DFT results

According to DFT (r2SCAN), orthorhombic Y-Rh-Ga compound Y4Rh3Ga (#25) has an optical reflectivity R at 450 nm of 51 %, an optical reflectivity R at 550 nm of 55 %, an optical reflectivity R at 633 nm of 57 % and an optical reflectivity R at 650 nm of 58 %. According to DFT (r2SCAN), tetragonal Mg-Ni-Al compound MgNi4Al3 (#123) has an optical reflectivity R at 450 nm of 50 %, an optical reflectivity R at 550 nm of 40 %, an optical reflectivity R at 633 nm of 43 % and an optical reflectivity R at 650 nm of 45 %. According to DFT (r2SCAN), cubic Mg-Al compound MgAl7 (#225) has an optical reflectivity R at 450 nm of 89 %, an optical reflectivity R at 550 nm of 89 %, an optical reflectivity R at 633 nm of 85 % and an optical reflectivity R at 650 nm of 83 %. According to DFT (r2SCAN), hexagonal ruthenium boride (Ru7B3) (#186) has an optical reflectivity R at 450 nm of 57 %, an optical reflectivity R at 550 nm of 66 %, an optical reflectivity R at 633 nm of 72 % and an optical reflectivity R at 650 nm of 73 %. At the DFT (r2SCAN) level, orthorhombic Y-Ga-Sn compound YGa2Sn2 (#63) shows an optical reflectivity R at 450 nm of 73 %, an optical reflectivity R at 550 nm of 71 %, an optical reflectivity R at 633 nm of 73 % and an optical reflectivity R at 650 nm of 74 %. According to DFT (r2SCAN), monoclinic Mg-Zr compound Mg5Zr (#12) has an optical reflectivity R at 450 nm of 70 %, an optical reflectivity R at 550 nm of 66 %, an optical reflectivity R at 633 nm of 66 % and an optical reflectivity R at 650 nm of 67 %. According to DFT (r2SCAN), cubic Mn-Ni-Rh-Al compound MnNiRhAl (#216) has an optical reflectivity R at 450 nm of 39 %, an optical reflectivity R at 550 nm of 48 %, an optical reflectivity R at 633 nm of 52 % and an optical reflectivity R at 650 nm of 52 %. According to DFT (r2SCAN), Mg2ZnSn2 (Ibam) has an optical reflectivity R at 450 nm of 72 %, an optical reflectivity R at 550 nm of 66 %, an optical reflectivity R at 633 nm of 56 % and an optical reflectivity R at 650 nm of 55 %. According to DFT (r2SCAN), cubic Ba-Mg-Au compound BaMg3Au (#221) has an optical reflectivity R at 450 nm of 53 %, an optical reflectivity R at 550 nm of 52 %, an optical reflectivity R at 633 nm of 53 % and an optical reflectivity R at 650 nm of 53 %. According to DFT (r2SCAN), Sr3Rh2Ga4 (C2/m) has an optical reflectivity R at 450 nm of 48 %, an optical reflectivity R at 550 nm of 54 %, an optical reflectivity R at 633 nm of 57 % and an optical reflectivity R at 650 nm of 56 %. At the DFT (r2SCAN) level, tetragonal terbium nickel boride (TbNiB4) (#139) shows an optical reflectivity R at 450 nm of 42 %, an optical reflectivity R at 550 nm of 48 %, an optical reflectivity R at 633 nm of 49 % and an optical reflectivity R at 650 nm of 50 %. According to DFT (r2SCAN), tetragonal strontium palladium gold silicide (Sr2Pd3AuSi4) (#115) has an optical reflectivity R at 450 nm of 38 %, an optical reflectivity R at 550 nm of 51 %, an optical reflectivity R at 633 nm of 62 % and an optical reflectivity R at 650 nm of 61 %.